First-principles data

isolated neutral Ca–Au diatomic system, head-on approach along the lowest potential curve found, at the stated c.m. energy by scalar-relativistic CCSD(T) (remark: not checked against measurements) => r_min(E = 1 eV) 1.974 Å, r_min(E = 3 eV) 1.857 Å, r_min(E = 10 eV) 1.638 Å, r_min(E = 30 eV) 1.388 Å, r_min(E = 100 eV) 1.105 Å
isolated neutral C–Re diatomic system, head-on approach along the lowest potential curve found, at the stated c.m. energy by scalar-relativistic PBE0 (remark: not checked against measurements) => r_min(E = 300 eV) 0.641 Å, r_min(E = 1000 eV) 0.4406 Å, r_min(E = 3000 eV) 0.2932 Å
an isolated pair of neutral As and Ag atoms, lowest electronic state found, head-on collision, by centre-of-mass energy by scalar-relativistic Hartree-Fock (remark: not checked against measurements) => r_min(E = 1000 eV) 0.639 Å, r_min(E = 3000 eV) 0.4603 Å
isolated neutral N–Ta diatomic system, head-on approach along the lowest potential curve found, at the stated c.m. energy by scalar-relativistic ωB97M-V (remark: not checked against measurements) => r_min(E = 300 eV) 0.658 Å, r_min(E = 1000 eV) 0.4573 Å, r_min(E = 3000 eV) 0.3081 Å
isolated neutral Sb–Ta diatomic system, head-on approach along the lowest potential curve found, at the stated c.m. energy by scalar-relativistic LDA (remark: not checked against measurements; lacks spin-orbit coupling, which matters here) => r_min(E = 1 eV) 1.929 Å, r_min(E = 3 eV) 1.871 Å, r_min(E = 10 eV) 1.731 Å, r_min(E = 30 eV) 1.518 Å, r_min(E = 100 eV) 1.241 Å
isolated neutral Si–Sb diatomic system, head-on approach along the lowest potential curve found, at the stated c.m. energy by scalar-relativistic LDA (remark: not checked against measurements) => r_min(E = 1000 eV) 0.552 Å
isolated neutral Ni–In diatomic system, head-on approach along the lowest potential curve found, at the stated c.m. energy by scalar-relativistic r²SCAN (remark: not checked against measurements) => r_min(E = 1000 eV) 0.616 Å, r_min(E = 3000 eV) 0.4451 Å
isolated neutral F–Si diatomic system, head-on approach along the lowest potential curve found, at the stated c.m. energy by scalar-relativistic r²SCAN (remark: not checked against measurements) => r_min(E = 1000 eV) 0.3295 Å, r_min(E = 3000 eV) 0.1987 Å
isolated neutral He–Tc diatomic system, head-on approach along the lowest potential curve found, at the stated c.m. energy by scalar-relativistic ωB97M-V (remark: not checked against measurements) => r_min(E = 1000 eV) 0.2653 Å, r_min(E = 3000 eV) 0.1491 Å
isolated neutral Co–Tl diatomic system, head-on approach along the lowest potential curve found, at the stated c.m. energy by scalar-relativistic CCSD(T) (remark: not checked against measurements; lacks spin-orbit coupling, which matters here) => r_min(E = 1 eV) 2.018 Å, r_min(E = 3 eV) 1.883 Å, r_min(E = 10 eV) 1.668 Å, r_min(E = 100 eV) 1.143 Å
isolated neutral O–Si diatomic system, head-on approach along the lowest potential curve found, at the stated c.m. energy by scalar-relativistic ωB97M-V (remark: not checked against measurements) => r_min(E = 1000 eV) 0.3179 Å, r_min(E = 3000 eV) 0.1874 Å
isolated neutral Li–Y diatomic system, head-on approach along the lowest potential curve found, at the stated c.m. energy by scalar-relativistic Hartree-Fock (remark: not checked against measurements) => r_min(E = 1000 eV) 0.3075 Å, r_min(E = 3000 eV) 0.1765 Å
isolated neutral Si–Ru diatomic system, head-on approach along the lowest potential curve found, at the stated c.m. energy by scalar-relativistic LDA (remark: not checked against measurements) => r_min(E = 1 eV) 1.553 Å, r_min(E = 3 eV) 1.506 Å, r_min(E = 10 eV) 1.387 Å, r_min(E = 30 eV) 1.214 Å, r_min(E = 100 eV) 0.987 Å, r_min(E = 300 eV) 0.759 Å
isolated neutral O–I diatomic system, head-on approach along the lowest potential curve found, at the stated c.m. energy by scalar-relativistic ωB97M-V (remark: not checked against measurements) => r_min(E = 1000 eV) 0.4744 Å, r_min(E = 3000 eV) 0.3073 Å
isolated neutral Cl–Kr diatomic system, head-on approach along the lowest potential curve found, at the stated c.m. energy by scalar-relativistic ωB97M-V (remark: not checked against measurements) => r_min(E = 1 eV) 2.264 Å, r_min(E = 3 eV) 2.000 Å, r_min(E = 10 eV) 1.677 Å, r_min(E = 30 eV) 1.361 Å, r_min(E = 100 eV) 1.056 Å, r_min(E = 300 eV) 0.780 Å
an isolated pair of neutral Ti and In atoms, lowest electronic state found, head-on collision, by centre-of-mass energy by scalar-relativistic CCSD(T) (remark: not checked against measurements) => r_min(E = 1 eV) 2.170 Å, r_min(E = 3 eV) 1.986 Å, r_min(E = 10 eV) 1.706 Å, r_min(E = 30 eV) 1.415 Å, r_min(E = 100 eV) 1.103 Å, r_min(E = 300 eV) 0.837 Å
isolated neutral Rb–I diatomic system, head-on approach along the lowest potential curve found, at the stated c.m. energy by scalar-relativistic PBE0 (remark: not checked against measurements) => r_min(E = 1 eV) 2.259 Å, r_min(E = 3 eV) 2.151 Å, r_min(E = 10 eV) 1.922 Å, r_min(E = 30 eV) 1.612 Å, r_min(E = 100 eV) 1.258 Å, r_min(E = 300 eV) 0.959 Å
Co–Co pair (neutral atoms, isolated), head-on approach along the lowest potential curve found, at the stated c.m. energy by scalar-relativistic r²SCAN (remark: not checked against measurements) => r_min(E = 1000 eV) 0.520 Å, r_min(E = 3000 eV) 0.3694 Å
isolated neutral Li–Ni diatomic system, head-on approach along the lowest potential curve found, at the stated c.m. energy by scalar-relativistic r²SCAN (remark: not checked against measurements) => r_min(E = 1000 eV) 0.2612 Å, r_min(E = 3000 eV) 0.1532 Å
isolated neutral Sr–Re diatomic system, head-on approach along the lowest potential curve found, at the stated c.m. energy by scalar-relativistic MP2 (remark: not checked against measurements; lacks spin-orbit coupling, which matters here; far from CCSD(T), as second order isn't enough) => r_min(E = 10 eV) 1.665 Å
an isolated pair of neutral Cl and W atoms, lowest electronic state found, head-on collision, by centre-of-mass energy by scalar-relativistic LDA (remark: not checked against measurements) => r_min(E = 300 eV) 0.822 Å, r_min(E = 1000 eV) 0.588 Å, r_min(E = 3000 eV) 0.4167 Å
isolated neutral Ne–Hg diatomic system, head-on approach along the lowest potential curve found, at the stated c.m. energy by scalar-relativistic PBE0 (remark: not checked against measurements) => r_min(E = 1000 eV) 0.533 Å, r_min(E = 3000 eV) 0.3639 Å
isolated neutral Sr–La diatomic system, head-on approach along the lowest potential curve found, at the stated c.m. energy by scalar-relativistic r²SCAN (remark: not checked against measurements) => r_min(E = 300 eV) 0.969 Å, r_min(E = 1000 eV) 0.702 Å, r_min(E = 3000 eV) 0.4995 Å
isolated neutral P–Tc diatomic system, head-on approach along the lowest potential curve found, at the stated c.m. energy by scalar-relativistic MP2 (remark: not checked against measurements) => r_min(E = 1000 eV) 0.532 Å, r_min(E = 3000 eV) 0.3615 Å
an isolated pair of neutral O and Ne atoms, lowest electronic state found, head-on collision, by centre-of-mass energy by scalar-relativistic ωB97M-V (remark: not checked against measurements) => r_min(E = 1000 eV) 0.2802 Å, r_min(E = 3000 eV) 0.1554 Å
an isolated pair of neutral Ca atoms, lowest electronic state found, head-on collision, by centre-of-mass energy by scalar-relativistic ωB97M-V (remark: not checked against measurements) => r_min(E = 1000 eV) 0.4783 Å, r_min(E = 3000 eV) 0.3124 Å
isolated neutral H–B diatomic system, head-on approach along the lowest potential curve found, at the stated c.m. energy by scalar-relativistic Hartree-Fock (remark: not checked against measurements) => r_min(E = 1000 eV) 0.0550 Å
isolated neutral Si–Pd diatomic system, head-on approach along the lowest potential curve found, at the stated c.m. energy by scalar-relativistic MP2 (remark: not checked against measurements; less sure, as one determinant describes the pair poorly) => r_min(E = 300 eV) 0.771 Å
an isolated pair of neutral C and Fe atoms, lowest electronic state found, head-on collision, by centre-of-mass energy by scalar-relativistic MP2 (remark: not checked against measurements) => r_min(E = 100 eV) 0.687 Å, r_min(E = 300 eV) 0.520 Å, r_min(E = 1000 eV) 0.3348 Å, r_min(E = 3000 eV) 0.2075 Å
isolated neutral Hf–Au diatomic system, head-on approach along the lowest potential curve found, at the stated c.m. energy by scalar-relativistic CCSD(T) (remark: not checked against measurements) => r_min(E = 300 eV) 0.998 Å
isolated neutral Sc–Cr diatomic system, head-on approach along the lowest potential curve found, at the stated c.m. energy by scalar-relativistic ωB97M-V (remark: not checked against measurements) => r_min(E = 1 eV) 1.770 Å, r_min(E = 3 eV) 1.557 Å, r_min(E = 10 eV) 1.353 Å, r_min(E = 30 eV) 1.146 Å, r_min(E = 100 eV) 0.902 Å, r_min(E = 300 eV) 0.693 Å
an isolated pair of neutral Xe and Pb atoms, lowest electronic state found, head-on collision, by centre-of-mass energy by scalar-relativistic LDA (remark: not checked against measurements; lacks spin-orbit coupling, which matters here) => r_min(E = 1 eV) 2.487 Å, r_min(E = 3 eV) 2.271 Å, r_min(E = 10 eV) 1.970 Å, r_min(E = 30 eV) 1.664 Å, r_min(E = 100 eV) 1.331 Å